Computed values

Task: estimate the r2SCAN result for lead-site arsenic (11-fold site) in intermetallic Ba3Pb5 (Cmcm, #63) (on 1 of 20 sublattice sites).
Answer: DOS near EF (about ±0.4 eV) 0.432 states/eV per atom

Q: What does r2SCAN+SOC give for Si substituting for P in Li2SrAg2P2 (R-3m) (1 in 8)?
A: The DOS near EF (about ±0.4 eV) is 0.124 states/eV per atom.

Q: What does r2SCAN give for a neutral Zr vacancy (6-fold site) in Zr3Ge2 (P4/mbm) (30-atom cell)?
A: The DOS near EF (about ±0.4 eV) is 0.682 states/eV per atom.

Q: What does r2SCAN give for neutral interstitial yttrium in S4 Se3 Si1 Y8 (R-3m, #166) (simulation box of 32 atoms)?
A: The DOS near EF (about ±0.4 eV) is 0.417 states/eV per atom.

Task: estimate the rMS-RPBEl result for a neutral zinc-site vacancy (next to 2 Au, 8 Ni and 2 Zn) in intermetallic Ni6AuZn5 (P2/m, #10) (simulation box of 24 atoms).
Answer: DOS near EF (about ±0.4 eV) 0.625 states/eV per atom

Q: What does HISS give for nickel-site gold (site 1 of 4) in ordered TiNiGe0.75Si0.25 (Pm, #6) (on 1 of 8 sublattice sites)?
A: The DOS near EF (about ±0.4 eV) is 0.368 states/eV per atom.

Q: What does HSE06 give for tellurium-site iodine (4-fold site) in As1 Sn1 Te3 (P-1, #2) (on 1 of 18 sublattice sites)?
A: The DOS near EF (about ±0.4 eV) is 0.295 states/eV per atom.

Task: estimate the HISS result for Mo substituting for Bi in Pt2Bi3Te (P-3) (1 in 18).
Answer: DOS near EF (about ±0.4 eV) 0.346 states/eV per atom

Task: estimate the TM result for vanadium-site tantalum in vanadium molybdenum sulfide (VMo2S4) (P-1, #2) (on 1 of 4 sublattice sites) (remark: doubtful: the cells may differ in a second way, such as a distortion that only some of them made, so their differences needn't come from the stated change).
Answer: DOS near EF (about ±0.4 eV) 0.444 states/eV per atom

Q: What does HISS give for a neutral interstitial oxygen atom in intermetallic HfPt8 (I4/mmm, #139) (simulation box of 27 atoms)?
A: The DOS near EF (about ±0.4 eV) is 0.664 states/eV per atom.

Q: What does r2SCAN+rVV10 give for silicon-site gallium in barium cobalt silicide (BaCo2Si2) (I4/mmm, #139) (on 1 of 10 sublattice sites)?
A: The DOS near EF (about ±0.4 eV) is 0.408 states/eV per atom.

Q: What does PBEsol give for a neutral gallium-on-palladium antisite (next to 2 Ga, 2 Ge and 8 Pd) in palladium gallium germanide (Pd8Ga2Ge) (Immm, #71) (simulation box of 33 atoms)?
A: The DOS near EF (about ±0.4 eV) is 0.360 states/eV per atom.

Q: What does PBEsol give for a neutral Al-on-La antisite in LaIrAl (Pnma) (24-atom cell)?
A: The DOS near EF (about ±0.4 eV) is 0.554 states/eV per atom.

Task: estimate the PBEsol result for LiCu3MnS4 (P-43m).
Answer: DOS near EF (about ±0.4 eV) 0.437 states/eV per atom, degree of spin polarisation around EF 95.77 % and highest spin magnetic moment among all atomic sites 2.790 μB

Task: estimate the r2SCAN result for intermetallic Zr2V3Pt (P63/mmc, #194).
Answer: DOS near EF (about ±0.4 eV) 0.919 states/eV per atom

Q: What does r2SCAN+D3(BJ) give for copper-site lithium in magnesium copper oxide (Mg4CuO5) (I4/mmm, #139) (on 1 of 5 sublattice sites)?
A: The DOS near EF (about ±0.4 eV) is 0.070 states/eV per atom, the degree of spin polarisation around EF is -85.29 %, the net magnetic moment of the simulation cell (spin only) is 5 μB and the highest spin magnetic moment among all atomic sites is 0.766 μB.